DFT results

Q: What does r2SCAN give for Ti6CN2 in C2/m?
A: The bulk elastic modulus is 185 GPa.

Task: estimate the HSE06 result for KNaMg2Si4O10F2 in C2/m.
Answer: computed smallest direct band-gap energy E_g,dir 7.27 eV

Task: estimate the r2SCAN, under hydrostatic pressure result for Mn3VP4 in Pm.
Answer: hydrostatic bulk modulus 44 GPa

Q: What does r2SCAN give for AlPO4 in P21 (remark: without LO-TO splitting)?
A: The maximum zone-center phonon frequency (no LO-TO splitting) is 1264 1/cm.

Task: estimate the r2SCAN result for cubic GeV4S8.
Answer: mean atomic volume 18.1 Å3/atom

Q: What does r2SCAN give for AlCo2Sc in Fm-3m (remark: the magnetic order is undecided)?
A: The magnetic moment is 0.00 μ_B/atom.

Q: What does PBEsol+DMFT at 600 K with U = 5.9 eV and a fixed double counting give for Cr2Ti4Ge5 in Ibam (u: 5.9, double counting: fixed, bands: pbesol, kelvin: 600)?
A: The proportion of states on the magnetic ions at the poorer edge of the DMFT band gap, defined as 0 if the gap is absent or set by a broad band is 0.00 %.

Q: What does r2SCAN give for IrFeO4 in I41md?
A: The site magnetic moment (max.) is 3.63 μB, the saturation magnetization is 0.00 T and the FM stabilisation energy against the most favourable competing order is -11 meV per magnetic atom.

Task: estimate the r2SCAN result for SrPo in Fm-3m.
Answer: magnetic moment 0.00 μ_B/atom

Q: What does PBEsol+DMFT at 600 K with a fixed double counting, paramagnetic give for Ta3S2 in I4/mmm?
A: The PM-state E_gap (DMFT) is 0.0 eV, the DFT+DMFT mass enhancement factor is 1.07, the Sommerfeld coefficient γ per formula unit from DMFT is 4.9 mJ/(mol K²), the DMFT local moment μ_loc (instantaneous) is 1.651 μB and the DMFT local moment m_loc on long timescales is 0.03 μB.

Task: estimate the r2SCAN result for Rb2S5 in P212121.
Answer: ΔE_f -0.72 eV per atom

Task: estimate the r2SCAN result for Rb2AlH5 in P4/mmm.
Answer: shear modulus 16 GPa and E 37 GPa

Task: estimate the r2SCAN result for the (131) surface of ZnRuO4 in Cmmm.
Answer: work function Φ 6.26 eV

Task: estimate the r2SCAN result for Ra3RuO6 in C2/m (remark: the magnetic order is undecided).
Answer: site magnetic moment (max.) 1.07 μB, saturation magnetization 0.13 T and FM stabilisation energy against the most favourable competing order 0.0 meV per magnetic atom

Q: What does HSE06 give for wurtzite-derived TiZnN2?
A: The computed smallest direct band-gap energy E_g,dir is 3.97 eV.

Task: estimate the HSE06 result for V2SiO4 in Fd-3m.
Answer: computed energy gap 3.07 eV